{"compound": "Ti8MnPd3", "space_group": "No. 123", "method": "r²SCAN", "ρλ along the worst axis [×10⁻¹⁶ Ω m²]": 66.4}
{"compound": "C3H15Cl3MnNO3P", "space_group": "P21", "method": "r2SCAN+rVV10", "mean Bader atomic volume of chlorine [Å3]": 31.9}
{"compound": "Cs2TlFeO4", "space_group": "No. 82", "method": "HSE", "calculated band-gap energy [eV]": 2.80}
{"compound": "Cr2Pt9In", "space_group": "No. 123", "method": "r²SCAN", "magnitude of the Cr spin magnetic moment with spin-orbit coupling [μB]": 3.11}
{"compound": "Ra4RhI4", "space_group": "No. 12", "method": "r2SCAN+rVV10", "shortest Ra–Rh distance [Å]": 3.03, "shortest Ra–I distance [Å]": 3.58}
{"compound": "Co2VTe3", "space_group": "No. 11", "method": "r2SCAN+rVV10", "mean Bader atomic volume of cobalt [Å3]": 12.8, "mean Bader atomic volume of vanadium [Å3]": 11.0, "mean Bader atomic volume of tellurium [Å3]": 32.9}
{"compound": "SrV3O7", "space_group": "No. 59", "method": "r2SCAN+U", "modulus of rigidity [GPa]": 23.0, "E [GPa]": 60.2, "ν": 0.31, "crystallographic density Dx [g/cm^3]": 3.92, "incompressibility K [GPa]": 34.8, "universal anisotropic index": 21}
{"compound": "Lu2ZnO4", "space_group": "No. 227", "method": "HSE", "calculated band-gap energy [eV]": 4.18}